Crystal & Symmetry & System & Functional & ²⁷Al C_Q [MHz] & Voronoi atomic spin population ρ [electrons] \\
\hline
alpha-Al2O3 & R-3c, #167 & Nb_Al, charge -1, spin 3/2, about C3 symmetry, nucleus: Al with 6 O at 1.81 to 1.98 Å, 3.55 Å from the atom with the most spin, mean of 3 alike & PBEsol on HSE06 geometries & -4.31 & 0.005 \\
wurtzite AlN & P63mc & C on N's site next to Y on Al's site, charge 0, spin 1/2, about C3v symmetry, nucleus: Al with 4 N at 1.90 to 1.92 Å, 2.73 Å from the atom with the most spin & PBEsol on HSE06 geometries & 2.83 & 0.007 \\